{"compound": "TiNbFe4", "space_group": "F-43m", "method": "r²SCAN", "electrons per atom (filled shells, Ti 3d)": 2.8, "band centre from the Fermi level (filled shells, Ti 3d) [eV]": -2.10, "electrons per atom (filled shells, Nb 4d)": 4.4, "band centre from the Fermi level (filled shells, Nb 4d) [eV]": -2.68, "electrons per atom (filled shells, Fe 3d)": 6.7, "band centre from the Fermi level (filled shells, Fe 3d) [eV]": -2.75}
{"compound": "Tl2U2O7", "space_group": "C2/m", "method": "r2SCAN shifted to the HSE06 gap+SOC", "calculated onset above band gap [eV]": 0.20, "onset of direct absorption at 10 per μm [eV]": 3.69, "direct absorption at 589 nm [per μm]": 0.00, "efficiency of an ideal solar cell 0.5 μm thick by direct absorption [%]": 5.9}
{"compound": "CeMgTl", "space_group": "P-62m, No. 189", "method": "r²SCAN", "shear modulus [GPa]": 36.3, "Young's modulus [GPa]": 87.9, "Poisson ratio": 0.21, "density [g/cm³]": 7.32, "hydrostatic bulk modulus [GPa]": 50.5, "universal anisotropy index": 0.31}
{"compound": "Ti4Co8Ga3Ge", "space_group": "R-3m, No. 166", "method": "r²SCAN", "shear modulus [GPa]": 98.2, "Young's modulus [GPa]": 250, "Poisson ratio": 0.27, "density [g/cm³]": 8.00, "hydrostatic bulk modulus [GPa]": 182, "universal anisotropy index": 0.75}